DFT results

When a slab model of the orthorhombic Pca21 ZrO2 (001) surface (free-standing, 5 cation layers) (polar axis c, bare, faces named by its polarization as cut) is calculated with r2SCAN+rVV10 (remark: not checked against measurements; the film left that phase as it relaxed, and what it became depends on the search), the half the slab's total excess 2D stress along the 5.06 Å lattice vector (tensile positive) is -1.27 N/m, the excess stress per surface transverse to the 5.06 Å cell edge (positive values tensile) is 4.33 N/m and the excess shear stress abs(σ12) per slab surface (axis 1 along the 5.06 Å lattice vector) is 3.53 N/m.
When a slab model of the tetragonal Hf0.5Zr0.5O2 (001) surface (P42/nmc, free-standing, 6 cation layers) (indexed on a 3.6 × 3.6 × 5.2 Å cell, Hf and Zr in alternate planes, with 1 × (O replaced by 2 Cl) on each face per 26 Å² cell) is calculated with r2SCAN+rVV10 (remark: not checked against measurements; the film left that phase as it relaxed, and what it became depends on the search), the half the slab's total excess 2D stress along the 5.06 Å lattice vector (tensile positive) is -11.88 N/m, the excess stress per surface transverse to the 5.06 Å cell edge (positive values tensile) is -4.76 N/m and the excess shear stress abs(σ12) per slab surface (axis 1 along the 5.06 Å lattice vector) is 1.55 N/m.